First-principles data

C20F18N4 (P-1) / rVV10 / density 2.125 g/cm³ / mean distance to the nearest neighbour 1.345 Å / lattice constant a 6.394 Å / lattice constant b 8.986 Å / lattice constant c 9.353 Å / mean distance from the F site to its first shell of neighbours 1.353 Å
rutile niobium(IV) oxide (P4_2/mnm, no. 136) / r²SCAN / density 5.874 g/cm³ / mean distance to the nearest neighbour 2.005 Å / lattice constant a 4.942 Å / lattice constant c 2.891 Å / shortest distance from Nb to another atom 2.005 Å [experimental value: density 5.9 g/cm³ (rutile type), a = 4.84 Å (rutile)]